Formula; Space group; Method; Mean interband ε2 from 800 to 2500 nm
AgAu2In2; Pmmn; DFT (r2SCAN); 33